| formula | symmetry | system | method | remark | surface formation energy [J m-2] |
|---|---|---|---|---|---|
| Fr3KPt2BiSb3 | Pmn2_1 | (021)-oriented surface | r2SCAN+rVV10 | may be polar | 0.33 |
| V3WFe8Ga4 | Pm-3m | (110)-oriented surface | DFT (r2SCAN) | - | 2.19 |
| LiLa2YHfTiO9 | P-1 | (001) surface | DFT (r2SCAN) | - | 1.25 |
| NO2 (nitrogen(IV) oxide) | P-1 | (001)-oriented surface | r2SCAN+rVV10 | - | 0.26 |
| MgZnScAlSe5 | R3m | (11-20)-oriented surface | r2SCAN+rVV10 | - | 0.67 |
| Fe3Ni24Ge5 | Pm-3m | (110)-oriented surface | DFT (r2SCAN) | - | 2.24 |
| CdTe | Pbca | (001) surface | r2SCAN+rVV10 | - | 0.26 |
| MnFe2B | Pnma | (021) surface | DFT (PBEsol) | - | 3.38 |
| Cr2Mn3H5 | C2/m | (301)-oriented surface | DFT (r2SCAN) | - | 1.38 |
| perovskite barium zirconium trisulfide | - | (101)-oriented surface | r2SCAN+rVV10 | may be polar | 0.75 |
| β-NaFeO2-type magnesium tin nitride | - | (001)-oriented surface | DFT (r2SCAN) | may be polar | 2.20 |
| Fe6CoRh2 | I4/mmm | (103)-oriented surface | DFT (r2SCAN) | - | 2.61 |
| CsRa4B3N6 | Im-3m | (411)-oriented surface | DFT (r2SCAN) | perhaps lowered by a distortion | 0.55 |
| Ti2InN | P6_3/mmc | (10-12)-oriented surface | DFT (r2SCAN) | - | 1.77 |
| LiFeAlH6 | R3 | (0001)-oriented surface, without spin polarization | DFT (r2SCAN) | may be polar | 0.66 |
| Cs2AgScF6 | Fm-3m | (100)-oriented surface | DFT (r2SCAN) | - | 0.38 |
| FeWN2 | P6_3/mmc | (10-13)-oriented surface | DFT (r2SCAN) | - | 2.43 |
| NaAgF4 | I4/mcm | (102) surface | DFT (r2SCAN) | - | 0.42 |
| Zr2Ti6CrMn6Fe9 | R-3m | (11-23)-oriented surface | DFT (r2SCAN) | - | 2.44 |
| CsBiTe2 | R-3m | (10-11)-oriented surface | r2SCAN+rVV10 | - | 0.34 |
| TlPb2BiSe4 | P4/mmm | (001)-oriented surface | r2SCAN+rVV10 | - | 0.37 |
| AgCuAl2O4 | P-6m2 | (11-20) surface | DFT (r2SCAN) | - | 1.45 |
| PdGeO4 | P2_1/c | (10-1)-oriented surface | DFT (r2SCAN) | - | 1.47 |
| FeGaO3 | P63/mmc | (10-12) surface | r2SCAN+U | - | 1.19 |
| Fe5Be5GaSi4 | I4 | (001) surface, no spin | DFT (r2SCAN) | - | 1.93 |
| BaFe2S4 | I422 | (310)-oriented surface | DFT (r2SCAN) | may be polar | 0.51 |
| Be2O(NO3)2 | Pa-3 | (111)-oriented surface | DFT (r2SCAN) | - | 0.19 |
| BaB3C2N | Pmma | (010)-oriented surface | DFT (r2SCAN) | - | 0.70 |
| ZnWN2 | R3m | (01-18)-oriented surface | DFT (r2SCAN) | may be polar | 2.00 |
| BaBi2O6 | P-31m | (10-11)-oriented surface | DFT (r2SCAN) | - | 0.71 |
| TiFe4Si3 | P4/mmm | (113)-oriented surface, without spin polarization | DFT (r2SCAN) | - | 2.87 |
| Lu3MgZrN5 | Cm | (010)-oriented surface | DFT (r2SCAN) | - | 1.28 |